DFT results

Li2CuAs (P-3m1), point defect Cd_{Li}, 1 in 36 | LDA (remark: doubtful: it includes the strain energy of another functional's geometry) | substitution energy 1.82 eV